Calculations on a neutral Al-on-Ga antisite in GaAlP2 in P-4m2 (32-atom cell, from the pure elements) with revPBE+D3(BJ) (remark: doubtful: it includes the strain energy of another functional's geometry) yield a defect formation energy of -0.3 eV.
Calculations on the (110) surface of rock-salt HfN in Fm-3m (9.6 Å film) with DFT (PBE) (remark: doubtful) yield a mean density of states in a window of roughly ±0.2 eV centred on E$_{F}$ of 0.421 states/eV per atom.